According to r2SCAN+rVV10, the etch step (*O)3Si(OCH3) + HF(g) + H2O(g) → (*O)3SiF + CH3OH(g) + H2O(g) (HF replacing OCH3, with H2O as the proton's relay) on α-cristobalite SiO2(101) with 4.9 single silanols per nm² (1.63 nm² cell) has a length of the new Si-F bond in the product of 1.57 Å.